With DFT (LDA), we obtain for Ni3Pd3AgBi [Amm2] (remark: doubtful) an energy of mixing from Pd6AgBi and Ni6AgBi in the P4/mmm structure of 33.27 meV/atom.